Simulation summary

Task: estimate the LC-ωPBE-D3(BJ)/SMD//B3LYP-D4 result for the cleavage of the Si–O bond by aqueous F⁻ in the SiF3-OSiH3 cluster model of SiO2 (associative attack at 1 molar etchant, with 3 more water molecules included explicitly) (remark: this method missed its lab check; no saddle was found, so a constrained structure stands in for it; in ωB97M-V/SMD it lies below a neighboring minimum, so is no barrier from that side).
Answer: ΔG_TS1 relative to the sum of the isolated reactants (Si–F bond making, T = 25 °C) 31.2 kJ mol⁻¹

Q: What does r2SCAN-D4/SMD//B3LYP-D4 give for the aqueous cleavage of the Sn-O bond of Sn(OH)3-OZn(OH)(H2O)2 (a cluster model of an oxide of In, Ga, Zn or Sn, such as IGZO or ITO) by H3PO4 (with 3 extra explicit water molecules and 1 M etchant, route where the new group first attaches to the metal) (remark: this method missed its lab check; no saddle was found, so a constrained structure stands in for it; includes the metal's uptake of water; the metal may hold too few waters; forms with a further bridge, which can be much lower, were left out)?
A: The ΔG_TS1 relative to the sum of the isolated reactants (Sn–O bond making, T = 25 °C) is -102.2 kJ mol⁻¹.

Q: What does ωB97M-V/SMD//B3LYP-D4 give for the aqueous cleavage of the Si-O bond of SiH-O at a corner of the cage Si4O6, whose other corners bear H (a cluster model of hydrogen silsesquioxane) by H3PO4 (associative attack at 1 molar etchant, with 3 more water molecules included explicitly) (remark: this method missed its lab check; in ωB97M-V/SMD it lies below a neighboring minimum, so is no barrier from that side)?
A: The ΔG_TS1 relative to the sum of the isolated reactants (Si–O bond making, T = 25 °C) is 34.2 kJ mol⁻¹.

Q: What does LC-ωPBE-D3(BJ)/SMD//B3LYP-D4 give for the acid hydrolysis of the Si–Br bond in SiH(SiH3)2–Br (a cluster model of halogen-etched silicon) by H3O⁺ in aqueous solution (associative attack at 1 molar etchant, with 3 more water molecules included explicitly) (remark: this method missed its lab check; no saddle was found, so a constrained structure stands in for it; probably too high, as the hydronium must stay beside the bond)?
A: The ΔG_TS1 relative to the sum of the isolated reactants (Si–O bond making, T = 25 °C) is 56.2 kJ mol⁻¹.

Task: estimate the ωB97M-V/C-PCM//B3LYP-D4 result for the aqueous cleavage of the Ge-H bond of GeH2(SiH3)-H (a cluster model of SiGe) by OH⁻ (3 further explicit waters, etchant at 1 mol/L, direct path with no adduct) (remark: this method missed its lab check; no saddle was found, so a constrained structure stands in for it).
Answer: free energy of TS1 (forming Ge-O, breaking Ge-H) relative to isolated reactants at 25 °C 121.9 kJ mol⁻¹

Q: What does LC-ωPBE-D3(BJ)/SMD//B3LYP-D4 give for aqueous Si–N bond cleavage in Si(NH2)3-NHSiH3 (Si3N4 cluster model) by H2O with the assistance of NH3 (associative attack at 1 molar etchant, with 3 more water molecules included explicitly) (remark: this method missed its lab check; in ωB97M-V/SMD it lies below a neighboring minimum, so is no barrier from that side)?
A: The G(TS1) − G(separated reactants) for Si–O bond formation with H transfer at 25 °C is 64.4 kJ mol⁻¹.

Q: What does PBE0-D3(BJ)/SMD//B3LYP-D4 give for Si-O bond breaking by H2O in the water-solvated SiF3-OSi(OH)F2 cluster model of SiO2 (in neat water with 3 additional explicit waters, associative route) (remark: this method missed its lab check; no saddle was found, so a constrained structure stands in for it; in ωB97M-V/SMD it lies below a neighboring minimum, so is no barrier from that side)?
A: The ΔG_TS1 relative to the sum of the isolated reactants (Si–O bond making, T = 25 °C) is 7.8 kJ mol⁻¹.

Task: estimate the LC-ωPBE-D3(BJ)/SMD//B3LYP-D4 result for the aqueous cleavage of the Si-F bond of SiH2(SiH3)-F (a cluster model of silicon after a halogen's etch) by acid hydrolysis with H3O⁺ (3 further explicit waters, etchant at 1 mol/L, associative path) (remark: this method missed its lab check; no saddle was found, so a constrained structure stands in for it; probably too high, as the hydronium must stay beside the bond).
Answer: ΔG_TS1 relative to the sum of the isolated reactants (Si–O bond making, T = 25 °C) 56.8 kJ mol⁻¹

Task: estimate the DLPNO-CCSD(T)/CBS//B3LYP-D4 plus ωB97M-V/SMD solvation result for neutral hydrolysis of the Si–C bond of the SiC or SiCO model cluster Si(OH)3-CH2SiH3 in water (in neat water with 3 additional explicit waters, associative route) (remark: this method missed its lab check; in ωB97M-V/SMD it lies below a neighboring minimum, so is no barrier from that side).
Answer: Gibbs energy change at 25 °C on going from the separated reactants to transition state 1 (Si-O formation accompanied by 2 H transfers) 119.9 kJ mol⁻¹

Q: What does r2SCAN-D4/SMD//B3LYP-D4 give for the aqueous oxidation of the Si-As bond of Si(OH)3-AsH2 (a cluster model of arsenic-doped silicon) by H2O2 (microsolvated by 3 additional H2O, c(etchant) = 1 mol/L, oxidation in multiple steps) (remark: this method missed its lab check; in ωB97M-V/SMD it lies below a neighboring minimum, so is no barrier from that side)?
A: The G(TS1) − G(separated reactants) for Si–O bond formation with H transfer at 25 °C is 57.4 kJ mol⁻¹ and the Gibbs free energy change from the isolated reactants to the second transition state (hydrogen transfer) at 25 °C is 51.9 kJ mol⁻¹.

Q: What does LC-ωPBE-D3(BJ)/SMD//B3LYP-D4 give for the aqueous oxidation of the Ga-P bond of Ga(OH)2(H2O)-PH2 (a cluster model of GaP) by Br2 (3 further explicit waters, etchant at 1 mol/L, multistep oxidation) (remark: this method missed its lab check; no saddle was found, so a constrained structure stands in for it; in ωB97M-V/SMD it lies below a neighboring minimum, so is no barrier from that side; includes the metal's uptake of water; the metal may hold too few waters)?
A: The Gibbs energy of the first transition state relative to the separated reactants (P-Br forms and Br-Br breaks, 25 °C) is 4.7 kJ/mol.

Q: What does LC-ωPBE-D3(BJ)/SMD//B3LYP-D4 give for aqueous Si–F bond breaking by H2O with HF as promoter in Si(SiH3)3–F (cluster model for Si following halogen-based etching) (associative attack at 1 molar etchant, with 3 more water molecules included explicitly) (remark: this method missed its lab check; no saddle was found, so a constrained structure stands in for it)?
A: The ΔG_TS1 relative to the sum of the isolated reactants (Si–O bond making, T = 25 °C) is 62.8 kJ mol⁻¹.

Q: What does PBE0-D3(BJ)/SMD//B3LYP-D4 give for aqueous-phase scission of the germanium–silicon bond in Ge(SiH3)(OH)2-SiH3 (a molecular model for SiGe) by H3PO4 (reactants plus 3 explicit H2O, etchant conc. 1 M, direct non-adduct route) (remark: this method missed its lab check; no saddle was found, so a constrained structure stands in for it)?
A: The G(TS1) − G(separated reactants) at 25 °C (forming Ge–O and breaking Ge–Si with H transfer) is 149.5 kJ mol⁻¹.

Q: What does r2SCAN-D4/SMD//B3LYP-D4 give for aqueous Si–N bond cleavage by HF and H3O⁺ at a SiH-NH corner site of the Si4(NH)6 cage model of silicon nitride (other corners H-terminated) (associative mechanism, 3 additional explicit waters, preformed etchant complex at 1 mol/L) (remark: this method missed its lab check; in ωB97M-V/SMD it lies below a neighboring minimum, so is no barrier from that side)?
A: The Gibbs energy change at 25 °C on going from the separated reactants to transition state 1 (Si-F formation accompanied by 3 H transfers) is -23.1 kJ mol⁻¹ and the ΔG_TS2 relative to the free reactants (Si-N breaking, T = 25 °C) is -85.3 kJ mol⁻¹.

Task: estimate the LC-ωPBE-D3(BJ)/SMD//B3LYP-D4 result for the cleavage of the Si–F bond in the Si(SiH3)3–F cluster model of halogen-etched silicon by OH⁻ in aqueous solution (associative attack at 1 molar etchant, with 4 more water molecules included explicitly) (remark: this method missed its lab check; in ωB97M-V/SMD it lies below a neighboring minimum, so is no barrier from that side).
Answer: G(TS1) − G(separated reactants) for Si–O bond formation with H transfer at 25 °C 15.5 kJ mol⁻¹

Task: estimate the LC-ωPBE-D3(BJ)/SMD//B3LYP-D4 result for aqueous-phase scission of the germanium–silicon bond in GeH2(SiH3)-SiH3 (a molecular model for SiGe) by NH3 (reactants plus 3 explicit H2O, etchant conc. 1 M, direct non-adduct route) (remark: this method missed its lab check; no saddle was found, so a constrained structure stands in for it).
Answer: free energy of TS1 (forming Ge-N, breaking Ge-Si) relative to isolated reactants at 25 °C 178.6 kJ mol⁻¹

Task: estimate the LC-ωPBE-D3(BJ)/SMD//B3LYP-D4 result for the aqueous cleavage of the Ge-Si bond of Ge(OSiH3)2(SiH3)-SiH3 (a cluster model of SiGe under its native oxide) by HF (3 further explicit waters, etchant at 1 mol/L, associative path) (remark: this method missed its lab check; in ωB97M-V/SMD it lies below a neighboring minimum, so is no barrier from that side).
Answer: Gibbs energy change at 25 °C on going from the separated reactants to transition state 1 (Ge-F formation accompanied by 2 H transfers) 42.1 kJ mol⁻¹

Q: What does r2SCAN-D4/SMD//B3LYP-D4 give for the ring opening of Si(OH)2O(SiH2O), a cluster model of strained SiO2, by OH⁻ in aqueous solution at the Si–O bond of Si(OH)2-O (associative attack at 1 molar etchant, with 3 more water molecules included explicitly) (remark: this method missed its lab check; in ωB97M-V/SMD it lies below a neighboring minimum, so is no barrier from that side)?
A: The ΔG_TS1 relative to the sum of the isolated reactants (Si–O bond making, T = 25 °C) is 3.2 kJ mol⁻¹ and the free energy of the third transition state (2 hydrogen transfers) relative to the isolated reactants at 25 °C is -10.4 kJ mol⁻¹.

Q: What does ωB97M-V/C-PCM//B3LYP-D4 give for the aqueous oxidation of the Ge-Si bond of GeHF2-SiH3 (a cluster model of SiGe) by H2O2 (3 further explicit waters, etchant at 1 mol/L, multistep oxidation) (remark: this method missed its lab check; in ωB97M-V/SMD it lies below a neighboring minimum, so is no barrier from that side)?
A: The G(TS1) − G(separated reactants) for Si–O bond formation with H transfer at 25 °C is 42.5 kJ mol⁻¹ and the free-energy change from the separated reactants to the second transition state (Ge–Si bond scission accompanied by hydrogen transfer) at 25 °C is 46.9 kJ mol⁻¹.

Q: What does DLPNO-CCSD(T)/CBS//B3LYP-D4 plus ωB97M-V/SMD solvation give for OH⁻ attack on a SiF3-SnH3 cluster representing SiGeSn with Si–Sn bond rupture in aqueous medium (associative attack at 1 molar etchant, with 3 more water molecules included explicitly) (remark: this method missed its lab check; no saddle was found, so a constrained structure stands in for it; in ωB97M-V/SMD it lies below a neighboring minimum, so is no barrier from that side)?
A: The G(TS1) − G(separated reactants) for Si–O bond formation with H transfer at 25 °C is 35.7 kJ mol⁻¹.

Task: estimate the PBE0-D3(BJ)/SMD//B3LYP-D4 result for Mo–O bond cleavage in MoO2(OH)-OMoO2OH (a cluster model of MoO3) by HF together with H3O⁺ in aqueous solution (reactants plus 3 explicit H2O, preformed etchant complex conc. 1 M, incoming group attaches to the metal first) (remark: this method missed its lab check; in ωB97M-V/SMD it lies below a neighboring minimum, so is no barrier from that side; includes the metal's uptake of water; the metal may hold too few waters; forms with a further bridge, which can be much lower, were left out).
Answer: G(TS1) − G(separated reactants) for Mo–F bond formation with H transfer at 25 °C 21.1 kJ mol⁻¹ and free energy at 25 °C of the third activated complex (cleavage of the Mo-O bond) with the separated reactants taken as zero 34.3 kJ mol⁻¹

Task: estimate the r2SCAN-D4/SMD//B3LYP-D4 result for the Ge(GeH3)2F-H + CH3CO3H reaction (Ge–H oxidation in water, Ge cluster model) (microsolvated by 3 additional H2O, c(etchant) = 1 mol/L, oxidation in multiple steps) (remark: this method missed its lab check; no saddle was found, so a constrained structure stands in for it).
Answer: ΔG_TS1 relative to the sum of the isolated reactants (Ge–O bond making, T = 25 °C) 30.4 kJ mol⁻¹

Task: estimate the r2SCAN-D4/SMD//B3LYP-D4 result for the wet-etch step in which aqueous OH⁻ breaks the Ge-H bond of SiGe (modeled as the cluster GeH(SiH3)F-H) (associative attack at 1 molar etchant, with 3 more water molecules included explicitly) (remark: this method missed its lab check; no saddle was found, so a constrained structure stands in for it).
Answer: ΔG_TS1 relative to the sum of the isolated reactants (Ge–O bond making, T = 25 °C) 36.2 kJ mol⁻¹

Q: What does PBE0-D3(BJ)/SMD//B3LYP-D4 give for the aqueous HO2⁻ etch step that breaks the W-O bond of the WO3 model cluster WO2(OH)-OWO2OH but not the etchant's O-O bond (with 3 extra explicit water molecules and 1 M etchant, route where the new group first attaches to the metal) (remark: this method missed its lab check; the vibrations don't confirm a saddle; includes the metal's uptake of water; the metal may hold too few waters; forms with a further bridge, which can be much lower, were left out)?
A: The ΔG_TS1 relative to the sum of the isolated reactants (W–O bond making, T = 25 °C) is -83.9 kJ mol⁻¹.

Q: What does LC-ωPBE-D3(BJ)/SMD//B3LYP-D4 give for Ge-Ge bond cleavage in GeH2(GeH3)-GeH3 (a cluster model of germanium) by OH⁻ in aqueous solution (reactants plus 3 explicit H2O, etchant conc. 1 M, direct non-adduct route) (remark: this method missed its lab check; the vibrations don't confirm a saddle)?
A: The relative Gibbs free energy of transition state 1 at 25 °C (Ge–O bond making, Ge–Ge bond breaking and H transfer, separated reactants = 0) is 104.8 kJ mol⁻¹.

Q: What does ωB97M-V/SMD//B3LYP-D4 give for hydrolysis of the Ge–O bond of GeF3-OSiH3 (a cluster model of SiGe oxide) in aqueous solution (in neat water with 3 additional explicit waters, associative route) (remark: this method missed its lab check; no saddle was found, so a constrained structure stands in for it)?
A: The ΔG_TS1 relative to the sum of the isolated reactants (Ge–O bond making, T = 25 °C) is 25.0 kJ mol⁻¹.

Task: estimate the PBE0-D3(BJ)/SMD//B3LYP-D4 result for the wet-etch step in which aqueous OH⁻ breaks the Si-H bond of SiGe (modeled as the cluster SiH(GeH3)F-H) (associative attack at 1 molar etchant, with 3 more water molecules included explicitly) (remark: this method missed its lab check; no saddle was found, so a constrained structure stands in for it; in ωB97M-V/SMD it lies below a neighboring minimum, so is no barrier from that side).
Answer: G(TS1) − G(separated reactants) for Si–O bond formation with H transfer at 25 °C 31.6 kJ mol⁻¹

Task: estimate the r2SCAN-D4/SMD//B3LYP-D4 result for the cleavage of the Si–F bond in the SiH2(SiH3)–F cluster model of halogen-etched silicon by OH⁻ in aqueous solution (associative attack at 1 molar etchant, with 3 more water molecules included explicitly) (remark: this method missed its lab check; no saddle was found, so a constrained structure stands in for it; in ωB97M-V/SMD it lies below a neighboring minimum, so is no barrier from that side).
Answer: G(TS1) − G(separated reactants) for Si–O bond formation with H transfer at 25 °C 31.4 kJ mol⁻¹

Q: What does DLPNO-CCSD(T)/CBS//B3LYP-D4 plus ωB97M-V/SMD solvation give for hydrolytic Si–N scission by H3O⁺(aq) in SiH3-NHSiH3 (H-rich nitride/polysilazane cluster model) (associative attack at 1 molar etchant, with 3 more water molecules included explicitly) (remark: this method missed its lab check; no saddle was found, so a constrained structure stands in for it)?
A: The ΔG_TS1 relative to the sum of the isolated reactants (Si–O bond making, T = 25 °C) is 36.1 kJ mol⁻¹ and the free-energy change from the separated reactants to the second transition state (Si–N bond scission accompanied by hydrogen transfer) at 25 °C is 33.7 kJ mol⁻¹.

Q: What does DLPNO-CCSD(T)/CBS//B3LYP-D4 plus ωB97M-V/SMD solvation give for the aqueous-phase reaction of water with SiH2(OSiH3)–OSiH3 (hydrogen silsesquioxane cluster model) that breaks the Si–O bond (in neat water with 3 additional explicit waters, associative route) (remark: this method missed its lab check; in ωB97M-V/SMD it lies below a neighboring minimum, so is no barrier from that side; the vibrations don't confirm a saddle)?
A: The ΔG_TS1 relative to the sum of the isolated reactants (Si–O bond making, T = 25 °C) is 44.4 kJ mol⁻¹.

Task: estimate the PBE0-D3(BJ)/SMD//B3LYP-D4 result for the aqueous-phase silicon–carbon bond oxidation of Si(OSiH3)3-CH3 (a model cluster for a low-dielectric-constant organosilicate) with H2O2 as the oxidant (microsolvated by 3 additional H2O, c(etchant) = 1 mol/L, oxidation in multiple steps) (remark: this method missed its lab check; in ωB97M-V/SMD it lies below a neighboring minimum, so is no barrier from that side).
Answer: Gibbs energy change at 25 °C on going from the separated reactants to transition state 1 (Si-O formation accompanied by 2 H transfers) 101.6 kJ mol⁻¹

Q: What does ωB97M-V/SMD//B3LYP-D4 give for In-N bond oxidation in an aqueous medium with Br2 as the oxidizing agent (InN represented by an In(OH)2(H2O)-NH2 cluster) (microsolvated by 3 additional H2O, c(etchant) = 1 mol/L, oxidation in multiple steps) (remark: this method missed its lab check; no saddle was found, so a constrained structure stands in for it; includes the metal's uptake of water; the metal may hold too few waters)?
A: The ΔG_TS1 relative to the sum of the isolated reactants (N–Br bond making, T = 25 °C) is 65.7 kJ mol⁻¹.